Calculated properties

Q: What does RPBE//r2SCAN+rVV10 give for the etch step (*Ge)SiBr3 + HF(g) + H2O(g) → *GeH + H2O(g) + SiBr3F(g) (HF breaking the last Si-Ge back bond, with H2O as the proton's relay) on hydrogen-terminated germanium (111) with one Ge-H bond per top-layer atom (1.25 nm² surface cell) (remark: r2SCAN+rVV10 missed its lab check on barriers; a higher saddle may lie on the way; the saddle covers only a later part of the step; the saddle covers only part of the step)?
A: The reverse barrier (from the adsorbed products) is 2.43 eV.

Q: What does binary-encounter-Bethe (BEB) theory on G0W0 levels//ωB97X-D3(BJ) give for gaseous W(CO)2(NO) (name: dicarbonyl(nitrosyl)tungsten) (remark: not checked against measurements)?
A: The peak total electron-impact ionization cross section is 16.2 Å² and the electron energy at the peak of the ionization cross section is 80 eV.

Q: What does harmonic transition-state theory on RPBE//rev-vdW-DF2 give for Hacac* → acac* + H* on the Rh(100) surface (Hacac: acetylacetone (enol), acac: acetylacetonate)?
A: The log10 of the forward rate constant in s⁻¹ (200 °C) is 5.4, the log10 of the forward rate constant in s⁻¹ (300 °C) is 6.9, the log10 of the forward rate constant in s⁻¹ (400 °C) is 7.9, the log10 of the backward rate constant in s⁻¹ (300 °C, per site at unit coverages) is 5.0 and the log10 of the reaction probability per collision from the gas (300 °C) is -10.6.

Q: What does rev-vdW-DF2//r2SCAN+rVV10 give for the etch reaction SnF4(s) + 2 Hdmae(g) → SnF2(dmae)2(g) + 2 HF(g) (dmae = 2-dimethylaminoethoxide) of crystalline SnF₄ (I4/mmm) (remark: only r2SCAN+rVV10 has a lab check's verdict)?
A: The overall reaction energy per atom removed is 0.32 eV.

Task: estimate the RPBE//rev-vdW-DF2 result for the reaction Si(CH3)3(OC(CH3)(CHC(CH3)(O)))* → acac* + Si(CH3)3* on Cu(111) (acac: acetylacetonate) (remark: not checked against measurements).
Answer: reaction energy (each species adsorbed separately) 0.91 eV

Q: What does r2SCAN+rVV10 give for the reaction Ti-O + H2 → Ti-H + H-O of one molecule with one Ti-O bond in glassy SrTiO₃ (at one 1.98 Å bond picked for a low transition state, with the attacked Ti bonded to 5 O, and the leaving O to 3 Ti and 1 Sr at angles of 96°, 107° and 156° to the bond, with the molecule beside it, before it reacts) (remark: a learned potential made the glass; other bonds change too)?
A: The distance from the attacked Ti to the leaving O is 1.98 Å, the distance from the attacked Ti to the molecule's attacking H is 2.65 Å, the distance from the molecule's attacking H to the transferred H is 0.77 Å and the distance from the leaving O to the transferred H is 2.17 Å.

Q: What does RPBE ΔSCF on r2SCAN+rVV10 geometries give for an Al atom (bonded to C, and to 3 Mo of the surface) of intact adsorbed AlHMe2 on adsorbate-free Mo (110) facet (surface concentration Γ = 0.89 nm⁻²) (remark: not checked against measurements; partly dissociated, with a bond stretched by over 18%; at best metastable, as a reacted form is lower)?
A: The core-level Al 2p3/2 binding-energy shift (relative to Al bonded to H and 2 C in gaseous AlHMe2, after adding the adsorbate-free surface's work function) is -2.67 eV.

Task: estimate the r²SCAN result for a Be_{Si} center in 4H-silicon carbide (P6₃mc) (4H polytype, charge 0, C1 symmetry, local vibrational mode: the highest of 2, mainly a stretch of C-Be, in a phonon gap) (remark: its lab check passed, but had no case like this; the ground state's spin is unsure).
Answer: isotope shift of the harmonic wavenumber (¹³C in place of ¹²C at a C 1.78 Å from the defect's Be) -16.0 cm-1

Q: What does HSE give for N on O's site next to Ta on Hf's site in monoclinic HfO2 (P21/c) (charge -1, spin 1/2, on the O site with 4 Hf at a mean 2.20 Å, about C1 symmetry, nucleus: Ta with 6 O at 2.05 to 2.24 Å and 1 N at 2.12 Å, part of the defect and with the most spin) (remark: transition-metal guests' couplings missed their lab check; much of the isotropic part may be the PAW potential's error; the PAW potential made test molecules' isotropic parts too large; the orbital term is left out, and may be large; the isotropic part lacks core polarization; in a test radical the isotropic part was over 25% off the all-electron value)?
A: The isotropic ¹⁸¹Ta hyperfine coupling a is -448 MHz.

Q: What does TASK on r2SCAN geometries give for Si3Ge (P-4m2) with Ga on 0.521% of the Si sites (1.9×10²⁰ cm⁻³) (ordered alloy, periodic array of neutral dopants, site beside 2 Si and 2 Ge, at the undoped r2SCAN lattice, site symmetry mm2, no spin-orbit coupling) (remark: not checked against measurements; another form is close in energy, and other methods may prefer it)?
A: The Fermi level below the valence band edge (undoped host with as many holes in jellium) is 0.138 eV.

Q: What does HSE give for the (Ca_{Ga}–V_{Ga}) defect complex in gallium nitride (total spin moment of 2 μB in the +2 charge state and 1 μB in the +1 charge state) (remark: the same atoms are lower as another defect; other motions may carry the capture; the carrier moves to other atoms on the way, and a lower barrier may exist; such barriers missed their lab check, and real ones can be far lower)?
A: The Marcus capture barrier (electron capture at charge +2) is 1.80 eV.

Q: What does optB88-vdW//rev-vdW-DF2 give for scission of a ring bond in cyclo[C(CH)CCCCH(O)]*, yielding CHC(C)CH(O)CC*, on Ir(100) (remark: the same calculation in rev-vdW-DF2 missed its lab check)?
A: The activation barrier from the adsorbed reactant is 0.76 eV.

Q: What does GGA-PBEsol give for a 5-atom Pd cluster on θ-TaN(0001) with a full layer of NH in the sites of the next N (lowest-energy structure found, unreacted with the surface) (remark: the same calculation in r2SCAN+rVV10 missed its lab check; an idealized termination)?
A: The binding energy per atom against isolated adatoms (positive if bound) is 1.18 eV, the energy to detach one atom as an isolated adatom is 1.68 eV, the energy per atom relative to the bulk metal is 1.95 eV and the binding energy per atom against free atoms (positive if bound) is 2.49 eV.

Task: estimate the HSE result for V_O defect in amorphous In-Sn oxide, In/Sn = 5/1 (per-site values, averaged) (remark: a learned potential made the glass; probably too shallow; leaves out levels buried in the valence band, so may be too shallow; some of its traps are shallow in r2SCAN, and may ionise in a larger cell).
Answer: filled Kohn-Sham defect level relative to the conduction band minimum (charge 0) -0.64 eV

Task: estimate the GGA-PBEsol result for TiSi₂ (Strukturbericht C54), (131) twin boundary, C on Si site (one solute per 0.73 nm² of boundary, lattice parameters ordered a < b < c) (remark: not checked against measurements; the solute relaxes over 1 Å off that site).
Answer: segregation energy from its most stable form, off the lattice sites beside an empty Si site, in bulk TiSi2 (negative if bound) (most stable site) -1.38 eV

Q: What does r²SCAN give for nitrogen vacancy near the HfO₂/GaN(0001) interface (4.1 Å into GaN from interface 1, Ga-face GaN (0001) / HfO₂, 4-fold Ga coordination) (remark: one site in one model; the same calculation in HSE06 missed its lab check)?
A: The effective correlation energy U (charge +2) is -0.08 eV, the effective correlation energy U (charge +1) is 2.38 eV and the effective correlation energy U (charge 0) is 0.08 eV.